DFT results

At the rev-vdW-DF2 on r2SCAN+rVV10 geometries level, the reaction Na-O + H2 → Na-H + H-O of one molecule with one Na-O bond in a-Na2Si2O5 (at one 2.23 Å bond picked as typical, with the attacked Na bonded to 5 O, and the leaving O to 1 Si and 3 Na at angles of 97°, 97° and 134° to the bond) (remark: barely checked against measurements; a learned potential made the glass; other bonds change too; probably about 0.2 eV too low, to judge by coupled cluster on molecules; the search is unsure in glasses with a metal; the attacked bond doesn't fully break) shows a barrier height ΔE‡ relative to the infinitely separated molecule and glass of 1.89 eV and an activation energy relative to the molecule's lowest-energy state next to the bond of 1.97 eV.
At the HSE06-D3(BJ)//r2SCAN+rVV10 with a ωB97M-V cluster correction level, the etch step (*Si)GeBr3 + Br(g) → *Si• + GeBr4(g) (Br• breaking the last Ge-Si back bond, from the Ge side) on Si(111) capped by a monolayer of H, one on each topmost Si (1.15 nm² cell) (remark: r2SCAN+rVV10 missed its lab check on barriers; a barrierless path may exist; its electronic state is in doubt; semilocal DFT tends to lower or remove radicals' barriers; without the halogen atom's spin-orbit coupling) shows an energy of the TS referenced to the separated reactants of 0.55 eV.
At the PBE0-D3(BJ) on r2SCAN+rVV10 geometries level, the reaction La-O + H2S → La-SH + H-O of one molecule with one La-O bond in amorphous La2Si2O7 (at one 2.43 Å bond picked as typical, with the attacked La bonded to 6 O, and the leaving O to 1 Si and 2 La at angles of 116° and 136° to the bond) (remark: barely checked against measurements; a learned potential made the glass; other bonds change too; probably about 0.2 eV too low, to judge by coupled cluster on molecules; the search is unsure in glasses with a metal; the attacked bond doesn't fully break; a higher saddle may lie on the way) shows a barrier height ΔE‡ relative to the infinitely separated molecule and glass of 1.35 eV and an activation energy relative to the molecule's lowest-energy state next to the bond of 0.70 eV.
At the r2SCAN+rVV10 level, the reaction O-AlEt2* + OH → O-AlEt(OH)* + Et (ligand's substitution by a radical; following O-H* + AlEt3 → O-AlEt2* + C2H6; the grafted Al is bonded to one O and one OH of the surface) on silanol-terminated SiO2(101) in the α-cristobalite structure, αOH = 4.9 OH/nm² (single silanols only) (1.63 nm² cell) (remark: not checked against measurements) shows an apparent barrier referenced to separated reactants of -2.73 eV, a reverse barrier from the adsorbed products of 0.15 eV and an overall activation energy, largest rise from any state to a later one, with desorption included of 0.32 eV.
According to r2SCAN on r2SCAN+rVV10 geometries, the reaction Si-C + H2S → Si-SH + H-C of one molecule with one Si-C bond in amorphous SiOC (9 at.% C, no H, modeled as Si42C10O64) (at one 1.93 Å bond picked as typical, with the attacked Si bonded to 2 O and 2 C, and the leaving C to 4 Si at angles of 108°, 111° and 127° to the bond) (remark: barely checked against measurements; the glass is a bond-switching model; probably about 0.2 eV too low, to judge by coupled cluster on molecules) has a barrier height ΔE‡ relative to the infinitely separated molecule and glass of 3.32 eV and an activation energy relative to the molecule's lowest-energy state next to the bond of 3.43 eV.
According to r2SCAN+rVV10, the etch step (*N)2SiF2 + Cl(g) → (*N)SiClF2 + *N• (Cl• breaking the Si-N back bond, from the Si side; once the site has reacted with 1 HF; the site also has a dative bond to *NH2) on F/NH-terminated β-Si3N4(0001) (6.0 F/nm², 6.0 NH/nm²) (1.50 nm² cell) (remark: this method missed its lab check on barriers; any barrier to the etchant's arrival is left out; semilocal DFT tends to lower or remove radicals' barriers; the saddle covers only a later part of the step; the saddle may be that of another motion; without the halogen atom's spin-orbit coupling) has an energy of the TS referenced to the separated reactants of -0.23 eV.
According to PBE0-D3(BJ) on r2SCAN+rVV10 geometries, the reaction Si-C + H2 → Si-H + H-C of one molecule with one Si-C bond in hydrogenated amorphous silicon carbonitride (SiCN:H) with 21% H (modelled as Si46N32C26H28) (at one 2.09 Å bond picked for a low transition state, with the attacked Si bonded to 2 N and 2 C, and the leaving C to 1 H and 3 Si at angles of 101°, 111° and 129° to the bond) (remark: barely checked against measurements; the glass is a bond-switching model; other bonds change too; this glass's gap and easiest reactions may be those of defects; probably about 0.2 eV too low, to judge by coupled cluster on molecules) has a barrier height ΔE‡ relative to the infinitely separated molecule and glass of 1.40 eV and an activation energy relative to the molecule's lowest-energy state next to the bond of 0.74 eV.
At the rev-vdW-DF2 on r2SCAN+rVV10 geometries level, the reaction Si-Si + HBr → Si-Br + H-Si of one molecule with one Si-Si bond in amorphous SiOₓ with x = 1.75 (modelled as Si40O70) (at one 2.37 Å bond picked for a low transition state, with the attacked Si bonded to 3 O and 1 Si, and the leaving Si to 3 O and 1 Si at angles of 107°, 110° and 112° to the bond) (remark: barely checked against measurements; the glass is a bond-switching model; other bonds change too; probably about 0.2 eV too low, to judge by coupled cluster on molecules) shows a barrier height ΔE‡ relative to the infinitely separated molecule and glass of 1.06 eV and an activation energy relative to the molecule's lowest-energy state next to the bond of 1.13 eV.
According to r2SCAN on r2SCAN+rVV10 geometries, the reaction Ga-O + HF → Ga-F + H-O of one molecule with one Ga-O bond in a-Ga2O3 (at one 1.84 Å bond picked for a low transition state, with the attacked Ga bonded to 4 O, and the leaving O to 3 Ga at angles of 94° and 118° to the bond) (remark: barely checked against measurements; a learned potential made the glass; probably about 0.2 eV too low, to judge by coupled cluster on molecules; the search is unsure in glasses with a metal; the attacked bond doesn't fully break) has a barrier height ΔE‡ relative to the infinitely separated molecule and glass of -0.19 eV and an activation energy relative to the molecule's lowest-energy state next to the bond of 0.12 eV.
At the r2SCAN+rVV10 level, the reaction CCTBA → CO* + C11H10Co2O5* (dissociative adsorption) on clean (111) surface of Al (1.10 nm² cell) (remark: this method missed its lab check on barriers) shows an apparent barrier referenced to separated reactants of 0.06 eV and a reverse barrier height Eb,rev of 0.32 eV.
According to r2SCAN+rVV10, the reaction La-O + NH3 → La-NH2 + H-O of one molecule with one La-O bond in a-La2Hf2O7 (at one 2.55 Å bond picked as typical, with the attacked La bonded to 8 O, and the leaving O to 1 Hf and 3 La at angles of 101°, 111° and 115° to the bond) (remark: barely checked against measurements; a learned potential made the glass; other bonds change too; probably about 0.2 eV too low, to judge by coupled cluster on molecules; the search is unsure in glasses with a metal; the attacked bond doesn't fully break; includes a lasting rearrangement of the glass; a higher saddle may lie on the way) has a barrier height ΔE‡ relative to the infinitely separated molecule and glass of 1.67 eV.
According to r2SCAN on r2SCAN+rVV10 geometries, the reaction Al-O + NH3 → Al-NH2 + H-O of one molecule with one Al-O bond in a-LaAlO3 (at one 1.78 Å bond picked for a low transition state and for a low product, with the attacked Al bonded to 4 O, and the leaving O to 3 Al and 1 La at angles of 91°, 92° and 175° to the bond) (remark: barely checked against measurements; a learned potential made the glass; other bonds change too; probably about 0.2 eV too low, to judge by coupled cluster on molecules; the search is unsure in glasses with a metal) has a barrier height ΔE‡ relative to the infinitely separated molecule and glass of 0.26 eV and an activation energy relative to the molecule's lowest-energy state next to the bond of 0.87 eV.
At the PBE0-D3(BJ) on r2SCAN+rVV10 geometries level, the reaction Si-O + CH3OH → Si-OCH3 + H-O of one molecule with one Si-O bond in porous methylated silica glass (SiCOH) containing two CH3 groups per three Si (modeled by Si27C18O45H54) (at one 1.61 Å bond picked for a low transition state, with the attacked Si bonded to 4 O, and the leaving O to 2 Si at an angle of 148° to the bond) (remark: barely checked against measurements; the glass is a bond-switching model; probably about 0.2 eV too low, to judge by coupled cluster on molecules) shows a barrier height ΔE‡ relative to the infinitely separated molecule and glass of 0.84 eV and an activation energy relative to the molecule's lowest-energy state next to the bond of 1.11 eV.
At the r2SCAN on r2SCAN+rVV10 geometries level, the reaction Si-O + H2S → Si-SH + H-O of one molecule with one Si-O bond in a-HfSiO4 (at one 1.66 Å bond picked as typical, with the attacked Si bonded to 4 O, and the leaving O to 1 Si and 2 Hf at angles of 100° and 101° to the bond) (remark: barely checked against measurements; a learned potential made the glass; probably about 0.2 eV too low, to judge by coupled cluster on molecules; the search is unsure in glasses with a metal; leaves out any barrier to the bond's final parting; a higher saddle may lie on the way) shows a barrier height ΔE‡ relative to the infinitely separated molecule and glass of 2.40 eV and an activation energy relative to the molecule's lowest-energy state next to the bond of 1.96 eV.
According to rev-vdW-DF2 on r2SCAN+rVV10 geometries, the reaction Se-Se + H2O → Se-OH + H-Se of one molecule with one Se-Se bond in amorphous As2Se3 (at one 2.36 Å bond picked for a low product, with the attacked Se bonded to 1 Se and 1 As, and the leaving Se to 1 Se and 1 As at an angle of 108° to the bond) (remark: barely checked against measurements; a learned potential made the glass; other bonds change too; probably about 0.2 eV too low, to judge by coupled cluster on molecules; the highest of 2 saddles; a higher saddle may lie on the way) has a barrier height ΔE‡ relative to the infinitely separated molecule and glass of 1.61 eV and an activation energy relative to the molecule's lowest-energy state next to the bond of 2.09 eV.
According to rev-vdW-DF2 on r2SCAN+rVV10 geometries, the reaction Si-H + H2S → Si-SH + H2 of one molecule with one Si-H bond in hydrogenated amorphous silicon carbide (a-SiC:H, 42 at.% H, Si40C44H60 cell) (at one 1.5 Å bond picked for a low transition state, with the attacked Si bonded to 1 H and 3 C, and the leaving H to 1 Si) (remark: barely checked against measurements; the glass is a bond-switching model; probably about 0.2 eV too low, to judge by coupled cluster on molecules) has a barrier height ΔE‡ relative to the infinitely separated molecule and glass of 1.42 eV and an activation energy relative to the molecule's lowest-energy state next to the bond of 1.41 eV.